{"formula": "cobalt metal", "sg": "P6_3/mmc", "case": "free-standing 1.39 nm thick (0001) film, number of atomic layers: 7, T: 300 K, transport axis: [1-100]", "xc": "RPBE on rescaled PBEsol geometries", "remark": "not checked against measurements", "ballistic Landauer conductance per width [G₀/nm]": 20.1, "Sharvin conductance per unit area [×10¹⁵ S/m²]": 1.10, "ballistic conductance per unit area normalised by its bulk value": 1.06, "conductivity relative to bulk at the same constant relaxation time": 1.09, "majority-spin fraction of the ballistic conductance [%]": 43}
{"formula": "rutile TiO2", "sg": "P42/mnm", "case": "vacancy of O, charge +1, spin 1/2, about Cs symmetry, nucleus: O with 3 Ti at 1.87 to 2.00 Å, 2.0 Å from the atom with the most spin", "xc": "PBEsol on HSE06 geometries", "remark": "the defect's images may have set the spin's place; its structure isn't quite that of the measured centre", "Fermi contact hyperfine coupling a_iso of ¹⁷O [MHz]": 4.94, "¹⁷O anisotropic HFCC A_aniso (A∥ = A_iso + 2A_aniso) [MHz]": -2.29, "spin-up minus spin-down electron count in the atom's Voronoi cell [electrons]": 0.013}
{"formula": "phi-In2Ag", "xc": "RPBE", "remark": "not checked against measurements", "ballistic conductance per unit area across the (001) plane [×10¹⁵ S/m²]": 0.714, "ballistic conductance per unit area across the (100) plane [×10¹⁵ S/m²]": 0.751, "ballistic conductance per unit area across the (110) plane [×10¹⁵ S/m²]": 0.704, "ballistic conductance per unit area across the (101) plane [×10¹⁵ S/m²]": 0.705, "ballistic conductance per unit area across the (111) plane [×10¹⁵ S/m²]": 0.725, "average Sharvin conductance per unit area over all plane orientations [×10¹⁵ S/m²]": 0.725}
{"formula": "reactant complex of the gas-phase reaction HfCp2Cl2 + SiH3OH → Hf(OSiH3)CpCl2 + CpH", "case": "singlet; second reactant: a molecular model of a lone silanol, in its smallest model; surface modeled: silica", "xc": "ωB97X-D3(BJ)", "length of the Hf–C bond that is cleaved in the reaction [angstrom]": 2.47, "Mayer bond index of the Hf-C bond that the reaction cleaves": 1.86, "length of the H–O bond that is cleaved in the reaction [angstrom]": 0.97, "Mayer bond index of the H-O bond that the reaction cleaves": 0.88, "r_Hf–O (bond formed during the reaction) [angstrom]": 3.93, "bond order (Mayer) of the Hf–O bond formed on going from reactants to products": 0.05}
{"formula": "a free-standing (111) film of 5 cation layers cut from polar orthorhombic (Pca21) HfO2", "case": "polar axis c, with 1 × (O replaced by N on the positive face and H⁺ added on the negative face) per 45 Å² cell", "xc": "r2SCAN+rVV10", "remark": "not checked against measurements", "surface energy per unit area (mean of both faces, relative to the crystal and free NH3 and H2O at 0 K) [J m-2]": 1.9, "energy with respect to the bulk monoclinic (P21/c) phase and isolated NH3 and H2O molecules at 0 K [meV per cation]": 568.4, "parent-crystal ΔE vs. bulk monoclinic (P21/c) [meV per cation]": 44.8, "reaction energy ΔEr of the bare film with NH3, releasing H2O, per pair of charges placed on the faces (negative if exothermic) [eV]": 0.586}
{"formula": "SnAuCu", "sg": "I4/mmm", "xc": "r2SCAN", "remark": "not checked against measurements", "ballistic conductance per unit area across the (001) plane [×10¹⁵ S/m²]": 0.526, "ballistic conductance per unit area across the (100) plane [×10¹⁵ S/m²]": 0.758, "ballistic conductance per unit area across the (110) plane [×10¹⁵ S/m²]": 0.727, "ballistic conductance per unit area across the (101) plane [×10¹⁵ S/m²]": 0.758, "ballistic conductance per unit area across the (111) plane [×10¹⁵ S/m²]": 0.729, "average Sharvin conductance per unit area over all plane orientations [×10¹⁵ S/m²]": 0.690}
{"formula": "decomposition of chemisorbed or physisorbed AlH(CH3)2Br to surface-bound Al(CH3)2Br and H on Al/Sc-terminated Al3Sc(111)", "xc": "harmonic transition-state theory on r2SCAN+rVV10//rev-vdW-DF2", "remark": "the same calculation in rev-vdW-DF2 missed its lab check on barriers; only an estimate, as no saddle converged", "decadic logarithm of the forward rate coefficient in s⁻¹ at 200 °C": 13.0, "decadic logarithm of the forward rate coefficient in s⁻¹ at 300 °C": 13.1, "decadic logarithm of the forward rate coefficient in s⁻¹ at 400 °C": 13.0, "log10 of the site-normalized backward rate constant in s⁻¹ at unit coverages, 300 °C": 10.8}
{"formula": "first transition state in the aqueous cleavage of the Si-O bond of Si(OH)-O at a corner of the prism Si6O9, on the edge between its two triangles, whose other corners bear H (a cluster model of SiO2) by HF with H3O⁺", "case": "3 further explicit waters, etchant at 1 mol/L, its parts already together, associative path; at this point: Si-F forms and H transfer", "xc": "ωB97M-V/SMD//B3LYP-D4", "Wiberg bond index (WBI) for the Si-O bond to the departing group": 0.69, "q_IAO(central Si) [e]": 1.90, "IAO atomic charge on the departing O atom [e]": -1.00, "Wiberg bond order (WBO) of the forming silicon–fluorine bond": 0.22}
{"formula": "elementary step CHCCHC* → 2CHC* on the Ru(10-11) surface", "xc": "optB88-vdW//rev-vdW-DF2", "remark": "not checked against measurements", "ΔE_rxn (species adsorbed separately) [eV]": -0.16}
{"formula": "monoclinic ZrO2", "sg": "P21/c", "case": "F on O's site, on the 4e site with 3 Zr + 1 O neighbours at a mean 2.21 Å", "xc": "r2SCAN", "QTAIM charge of the F atom with the defect in the +1 charge state [e]": -0.80}
{"formula": "amorphous Si2N2O with surface coverages of 1.7 nm⁻² for NH2, 3.4 nm⁻² for OH and 3.4 nm⁻² for NH", "case": "reaction N-H* + MoCl5 → N-MoCl4* + HCl at a full inhibitor layer of (dimethylamino)trimethylsilane (bound by SiMe3(NMe2) + H* → SiC3H9* + C2H7N; 2.5 per nm²), less one molecule per cell,, 1.18 nm² surface unit cell", "xc": "optB88-vdW//r2SCAN+rVV10", "remark": "not checked against measurements; its edge-sharing tetrahedra may be unusually reactive; one patch of a glass that a learned potential made; the slab has a lower form", "transition-state energy relative to the separated reactants [eV]": 0.14, "transition-state energy relative to the adsorbed state [eV]": 1.04, "ΔE‡ shift of the TS level by the inhibitor (inhibited − uninhibited, best site on each) [eV]": 0.66, "ΔE_rxn (separated reactants → adsorbed products) [eV]": -0.30, "reaction energy between isolated reactants and isolated products [eV]": -0.02}
{"formula": "magnesium monoxide", "sg": "Fm-3m", "case": "vacancy on the magnesium sublattice, charge +2, spin 2, about D4h symmetry, nucleus: Mg with 6 O at 2.06 to 2.13 Å, 2.13 Å from the atom with the most spin, mean of 4 alike", "xc": "HSE06", "remark": "HSE06, which gave the structure, may spread the hole too far", "CQ(²⁵Mg) [MHz]": -3.07, "EFG asymmetry parameter η": 0.32, "spin-up minus spin-down electron count in the atom's Voronoi cell [electrons]": -0.009, "integrated s spin density inside the atomic PAW sphere [electrons]": -0.002, "integrated p spin density inside the atomic PAW sphere [electrons]": -0.002, "integrated d spin density inside the atomic PAW sphere [electrons]": -0.001}
{"formula": "O/TiN(111) (1 ML in bulk-continuation N sites, 1/3 of the O present as OH)", "case": "C atom (bonded to 3 F and C; one of 2 alike) of intact adsorbed hexafluoroacetylacetone (enol), adsorption density 1.08 nm⁻²", "xc": "r2SCAN on r2SCAN+rVV10 geometries", "remark": "an idealized termination; a bond of the surface opens", "ground-state Bader charge of C [e]": 1.76, "Bader charge of C with the core hole (hole charge included) [e]": 0.77, "screening electrons gained by the adsorbate with the core hole (Bader count, which overstates charge transfer)": 0.53, "CLS_max − CLS_min for C 1s over like atoms (initial state) [eV]": 0.23}
{"formula": "the gas-phase dissociative electron attachment e⁻ + OsOCl → OsCl⁻ + O", "xc": "B2GP-PLYP-D3(BJ)//ωB97X-D3(BJ)", "remark": "not checked against measurements", "thermochemical onset at 0 K [eV]": 4.51}
{"formula": "a-SiCN:H (39 at.% H, Si36N22C28H54)", "case": "reaction Si-H + HBr → Si-Br + H2 of one molecule with one Si-H bond, at one Si–H bond of length 1.49 Å chosen for an energetically low product, with nearest neighbours 1 H and 3 N for the attacked atom and 1 Si for the leaving atom", "xc": "transition-state theory on r2SCAN+rVV10", "remark": "not checked against measurements; the glass is a bond-switching model; other bonds change too; no tunnelling or back reaction", "common logarithm of the preexponential factor A in s⁻¹ (T = 25 °C, zero-point contribution included)": 13.3, "log10 of the first-order rate constant in s⁻¹ at 400 °C for a molecule adjacent to the bond": 8.3, "log10 per-bond rate (s⁻¹, equilibrated with 1 bar of gas, 400 °C)": -1.2, "common logarithm of the preexponential factor A in s⁻¹ (T = 400 °C, zero-point contribution included)": 13.4, "log10 of the first-order rate constant in s⁻¹ at 900 °C for a molecule adjacent to the bond": 10.6, "log10 per-bond rate (s⁻¹, equilibrated with 1 bar of gas, 900 °C)": 2.1}
{"formula": "dissociation of adsorbed Al(C2H5)3 into adsorbed Al(C2H5)2 and C2H5 on Al-terminated Al3Ti(110) with 6.4 preadsorbed I atoms per nm²", "case": "1.4 nm² surface supercell", "xc": "rev-vdW-DF2", "remark": "this method missed its lab check on clean surfaces' barriers; the barrier may be too high, as the path starts above the reactants' lowest state", "intrinsic activation energy of the surface step, from the adsorbed reactant [eV]": 1.88, "transition-state energy referenced to the vapour-phase reactant [eV]": 1.14}
{"formula": "amorphous In-Ga-Zn oxide (In:Ga:Zn = 2:1:1)", "case": "In atom (neighbours O at 2.10, 2.15, 2.19, 2.38 and 2.56 Å; H at 1.90 Å; nearest metal In at 3.02 Å; 1.9 Å from the defect) at interstitial H (charge -1; as H on metal; nearest metals In at 1.9 Å, In at 2.0 Å, Ga at 3.2 Å, Ga at 3.3 Å and In at 3.3 Å)", "xc": "r2SCAN ΔSCF", "remark": "not checked against measurements; a learned potential made the glass; usually not the lowest form at this charge; without the cell's charged background, about 0.2 eV higher per unit of positive charge", "In 3d binding energy relative to the average for indium in the defect-free film [eV]": 0.31}
{"formula": "Mo-substituted Rh(110) (one host atom replaced in the top layer)", "xc": "r2SCAN+rVV10 on rescaled rev-vdW-DF2 geometries", "remark": "the same calculation in rev-vdW-DF2 missed its lab check on pure metals", "ΔE_sub (Mo from Mo(s), Rh to Rh(s)) [eV]": -0.61, "ΔE_seg (this site minus the equivalent site at 5.2 Å depth) [eV]": 0.42}
{"formula": "cubic gallium monoarsenide", "case": "vacancy on the arsenic sublattice, charge 0, spin 1/2, about Cs symmetry, nucleus: As with 4 Ga at 2.45 to 2.46 Å, 6.28 Å from the atom with the most spin, mean of 2 alike", "xc": "PBEsol on HSE06 geometries", "remark": "this charge is never the stable one", "spin-up minus spin-down electron count in the atom's Voronoi cell [electrons]": 0.018}
{"formula": "NiSi2", "sg": "Fm-3m", "case": "free-standing 0.61 nm diameter [100] nanowire, 12 atoms per repeat, as Ni4Si8, 300 K, current along the wire", "xc": "r2SCAN", "remark": "not checked against measurements; partly reconstructed from the ideal cut; magnetic here, unlike the bulk, perhaps spuriously; another spin state competes", "ballistic conductance at -0.2 eV relative to the Fermi level [G₀]": 2.77, "ballistic conductance at -0.1 eV relative to the Fermi level [G₀]": 2.27, "ballistic conductance at +0.1 eV relative to the Fermi level [G₀]": 2.90, "ballistic conductance at +0.2 eV relative to the Fermi level [G₀]": 2.97}
{"formula": "gas-phase dissociative ionization e⁻ + ZnHPh → ZnH⁺ + Ph + 2 e⁻", "xc": "r2SCAN-D4//ωB97X-D3(BJ)", "remark": "not checked against measurements", "thermochemical onset at 0 K [eV]": 11.37}
{"formula": "amorphous SiO2 surface with an OH density of 4.1 nm⁻²", "case": "reaction O-H* + MoO2Cl2 → O-MoO2Cl* + HCl at a full inhibitor layer of trimethoxy(phenyl)silane (bound by SiPh(OMe)3 + H* → SiC8H11O2* + CH4O; 2.1 per nm²), surface cell area 1.45 nm², p = 10 Pa", "xc": "transition-state theory on optB88-vdW//r2SCAN+rVV10", "remark": "not checked against measurements; one patch of a glass that a learned potential made; the slab has a lower form; with estimated vibrations", "log10 of the site-normalized net reaction rate in s⁻¹ at 250 °C, with competing channels neglected": 1.3, "log10 of the site-normalized net reaction rate in s⁻¹ at 400 °C, with competing channels neglected": 0.8, "log10 of the site-normalized net reaction rate in s⁻¹ at 550 °C, with competing channels neglected": 0.5}
{"formula": "CoSi(100) slab with one Ga atom substituted at the Co site 0.9 Å below its Co/Si-terminated surface", "case": "structural relaxation displaces gallium from the site", "xc": "RPBE on rescaled rev-vdW-DF2 geometries", "remark": "the same calculation in rev-vdW-DF2 missed its lab check on pure metals; the clean slab may be magnetic", "substitution energy of Ga for Co (Ga referenced to gas-phase GaH3 minus 3/2 H2, Co to ferromagnetic bulk Co) [eV]": -0.44}
{"formula": "substitutional Ag on the W site in freestanding 2H-WS2 monolayer", "xc": "r2SCAN+rVV10 + SOC", "remark": "such values missed their lab check", "(-1/-2) defect level above the top of the valence band [eV]": 2.19, "(-1/-2) defect level below the bottom of the conduction band [eV]": -0.48, "Fermi-level position of the -1/-2 charge-state transition, with the vacuum level as zero [eV]": -3.53}
{"formula": "amorphous Si4O5N2", "case": "one H2 molecule, at one cell's bottleneck, in a ring of 6 Si, 3 N and 3 O atoms, centred 2.02 Å from the nearest atom of the undisturbed glass, closest contact H to O 2.31 Å", "xc": "transition-state theory on r2SCAN+rVV10", "remark": "not checked against measurements; a learned potential made the glass; uncertain by an order of magnitude or more; a real film may be far more permeable", "common logarithm of that cell's permeation coefficient in mol/(m s Pa) for a dilute gas at 25 °C": -22.1, "common logarithm of that cell's permeation coefficient in mol/(m s Pa) for a dilute gas at 200 °C": -18.7, "common logarithm of that cell's permeation coefficient in mol/(m s Pa) for a dilute gas at 400 °C": -17.0, "common logarithm of that cell's permeation coefficient in mol/(m s Pa) for a dilute gas at 900 °C": -15.1}
{"formula": "the gas-phase dissociation HfCl2(NH2)2⁺ → HfCl2(NH2)⁺ + NH2", "xc": "ωB97M-V//ωB97X-D3(BJ)", "remark": "not checked against measurements", "D(0 K) [eV]": 2.49}
{"formula": "TiN(111)/o-Hf0.5Zr0.5O2/TiN(111) capacitor", "case": "Ti atom (bonded to 6 N at 2.11 to 2.14 Å; 2.4 Å into the electrode from the electrode's outer plane that the polarization points towards) in a stack", "xc": "PBEsol ΔSCF on r2SCAN geometries", "remark": "atoms' shifts narrowly missed their lab check; one small model of the interface; the stack's own moments are left out", "EB(Ti 2p3/2) relative to EF, calibrated to one measured peak [eV]": 455.59, "XPS binding-energy shift of Ti 2p referenced to the average line in the electrode's interior [eV]": 0.03, "initial-state Ti 2p binding-energy shift with respect to the average line position in the electrode interior [eV]": 0.03, "core-hole screening contribution to the Ti 2p binding energy shift from the average line position inside the electrode [eV]": 0.00}
{"formula": "protonolysis reaction Al(CH3)3 + CH3CH(CH3)OH → Al(CH3CH(CH3)O)(CH3)2 + CH4 in the gas phase", "xc": "PBE0-D3(BJ)//ωB97X-D3(BJ)", "remark": "the same calculation in ωB97M-V missed its lab check on activation energies", "enthalpy of the singlet transition state relative to the separated reactants at 298 K [kJ mol⁻¹]": -32.3}
{"formula": "beta-trisilicon tetranitride", "case": "interstitial aluminum diffusion, path: the lowest for long-range travel along one line, charge +3", "xc": "r2SCAN", "remark": "not checked against measurements", "ΔP_min, lowest principal value of the transition-state elastic dipole tensor less the orientational average of the ground-state one (P > 0 for expansion) [eV]": -0.6, "ΔP2 (ΔP1 ≤ ΔP2 ≤ ΔP3), principal values of the saddle-point elastic dipole minus the orientation-averaged ground-state dipole, positive = expansive [eV]": 2.0, "maximum eigenvalue of the elastic dipole difference P_saddle − ⟨Pgs⟩, with ⟨ ⟩ the average over orientations (positive = expansive) [eV]": 2.0}
{"formula": "4H-carborundum", "case": "molybdenum at an interstitial site, 4H phase, neutral defects at a density of 1×10^20 cm^-3", "xc": "PBEsol (partly with r2SCAN force constants) + T-matrix and Boltzmann transport", "remark": "the same calculation in r2SCAN missed its lab check; from a small supercell, whose images affect the defect strongly; the force constants are rough", "mean defect-induced phonon scattering rate at 2 THz [ns⁻¹]": 1.2, "mean defect-induced phonon scattering rate at 3 THz [ns⁻¹]": 7.6, "mean defect-induced phonon scattering rate at 4 THz [ns⁻¹]": 31, "mean defect-induced phonon scattering rate at 6 THz [ns⁻¹]": 230, "mean defect-induced phonon scattering rate at 8 THz [ns⁻¹]": 200, "mean defect-induced phonon scattering rate at 12 THz [ns⁻¹]": 180}
{"formula": "rutile cell of 8 TiO2 formula units in which 4 In and 4 Sb occupy Ti sites", "case": "space group P-421m, lowest-energy configuration sampled, fully relaxed at zero pressure", "xc": "r2SCAN+rVV10", "remark": "not checked against measurements", "mean bond distance around In [angstrom]": 2.143, "smallest nearest-neighbor distance around In [angstrom]": 2.095, "effective coordination number (ECoN) of In": 5.9, "maximum displacement d_max of In from its ideal site [angstrom]": 0.02, "mean bond distance around Sb [angstrom]": 1.992, "smallest nearest-neighbor distance around Sb [angstrom]": 1.958}
{"formula": "AlN(0001) with a mixed 3:1 NH2:NH3 termination, one group on every top Al atom", "case": "reaction N-H* + MoCp2H2 → N-MoH2(C5H5)* + CpH (MoCp2H2 = bis(cyclopentadienyl)dihydridomolybdenum), 1.00 nm² surface unit cell", "xc": "rev-vdW-DF2//r2SCAN+rVV10", "remark": "not checked against measurements; other bonds change too; the gaseous product is hardly bound there; the polar slab has an unscreened field", "ΔE_rxn (separated reactants → adsorbed products) [eV]": 1.78}